{"formula": "Zr adatom on a free-standing 1T-HfSe2 monolayer containing a single top-layer Se vacancy", "xc": "HSE06+rVV10 on r2SCAN+rVV10 geometries", "remark": "not checked against measurements; may not be converged; a trap on the path costs more to leave; from below, a trap on the path costs more to leave; assumes that the spin changes freely", "ΔE‡ for downward passage through the sheet, relative to the landing site on the upper face [eV]": 1.92, "Ea for penetration of the sheet from below, from the landing site [eV]": 2.10}
{"formula": "one Ti atom on defective free-standing monolayer 1H-MoS2 (a single V_S in the upper face) under 2% biaxial tension", "xc": "r2SCAN+rVV10", "remark": "not checked against measurements; assumes that the spin changes freely", "ΔE‡ for downward passage through the sheet, relative to the landing site on the upper face [eV]": 3.72, "Ea for penetration of the sheet from below, from the landing site [eV]": 1.93}
{"formula": "defect-free freestanding 1H-WS2 monolayer with one Se atom on it", "xc": "HSE06-D3(BJ) on r2SCAN+rVV10 geometries", "remark": "r2SCAN+rVV10 missed the one such barrier measured; bonds of the sheet break open; new bonds form within the sheet; the atom probably desorbs more easily than it passes; partly strain, at r2SCAN+rVV10's lattice constant", "barrier height for translocation through the sheet starting from where it lands [eV]": 7.28}
{"formula": "Ca adatom on free-standing O-doped 1H-MoSe2 monolayer (one upper-face Se replaced by O)", "xc": "HSE06+rVV10 on r2SCAN+rVV10 geometries", "remark": "not checked against measurements; assumes that the spin changes freely", "ΔE‡ for downward passage through the sheet, relative to the landing site on the upper face [eV]": 3.90, "Ea for penetration of the sheet from below, from the landing site [eV]": 2.90, "energy barrier for passing through the monolayer from its lowest-energy site [eV]": 3.93}
{"formula": "one O atom on free-standing monolayer 1H-MoS2 with two S vacancies, one in each face and as close as they can be", "xc": "r2SCAN+rVV10", "remark": "r2SCAN+rVV10 missed the one such barrier measured; bonds of the sheet break open; only between two bound sites, not for getting free; assumes that the spin changes freely; leaving the opening costs more", "barrier height for translocation through the sheet starting from where it lands [eV]": 1.21}
{"formula": "one O atom on free-standing monolayer h-BN with a single B vacancy whose 3 rim atoms are replaced by O", "xc": "rev-vdW-DF2 on r2SCAN+rVV10 geometries", "remark": "r2SCAN+rVV10 missed the one such barrier measured; bonds of the sheet break open; changing places with one of the sheet's atoms may be far easier; partly strain, at r2SCAN+rVV10's lattice constant", "barrier height for translocation through the sheet starting from where it lands [eV]": 1.06, "energy of the membrane-crossing transition state relative to the separated atom and sheet [eV]": -1.03, "transition-state energy for passing through the sheet, relative to ½ O2 [eV]": 2.04, "saddle-point energy for passage through the sheet, relative to the pristine-sheet adatom [eV]": 0.91}
{"formula": "single Ca atom on unsupported 1H-phase WSe2 monolayer with a W vacancy and three of the Se atoms bonded to it also missing, cut from the upper face", "xc": "r2SCAN+rVV10", "remark": "not checked against measurements; leaving the opening costs more", "ΔE‡ for downward passage through the sheet, relative to the landing site on the upper face [eV]": 0.85, "Ea for penetration of the sheet from below, from the landing site [eV]": 0.54, "energy barrier for passing through the monolayer from its lowest-energy site [eV]": 0.99}
{"formula": "one O atom on free-standing monolayer 1H-WSe2 with a double Se vacancy spanning both faces at minimum separation", "xc": "r2SCAN+rVV10", "remark": "r2SCAN+rVV10 missed the one such barrier measured; bonds of the sheet break open; only between two bound sites, not for getting free; assumes that the spin changes freely; leaving the opening costs more", "barrier height for translocation through the sheet starting from where it lands [eV]": 1.57}
{"formula": "one Ca atom on free-standing monolayer 1T-SnS2 with two S vacancies, one in each face and as close as they can be", "xc": "RPBE on r2SCAN+rVV10 geometries", "remark": "not checked against measurements; may not be converged", "cross-layer diffusion barrier starting at the landing site [eV]": 1.73}
{"formula": "single Re atom on freestanding monolayer 1H-MoTe2 with a V_Mo defect", "xc": "HSE06+rVV10 on r2SCAN+rVV10 geometries", "remark": "not checked against measurements; a trap on the path costs more to leave; leaving the opening costs more", "cross-layer diffusion barrier starting at the landing site [eV]": 0.67}
{"formula": "single Cd atom on free-standing ML 1H-MoTe2 with one empty Te column", "xc": "HSE06+rVV10 on r2SCAN+rVV10 geometries", "remark": "not checked against measurements; may not be converged; a trap on the path costs more to leave", "cross-layer diffusion barrier starting at the landing site [eV]": 0.40}
{"formula": "Sc adatom on freestanding h-BN (monolayer) with a four-atom pore, made by removing one N and its three neighbours, with each of the 6 rim atoms capped by a single H", "xc": "r2SCAN+rVV10", "remark": "not checked against measurements; a trap on the path costs more to leave", "cross-layer diffusion barrier starting at the landing site [eV]": 0.75}
{"formula": "one Cd atom on a free-standing 1H-WS2 monolayer with an S tetravacancy, two adjacent sites vacant in both the top and bottom faces", "xc": "rev-vdW-DF2 on r2SCAN+rVV10 geometries", "remark": "not checked against measurements", "cross-layer diffusion barrier starting at the landing site [eV]": 3.18}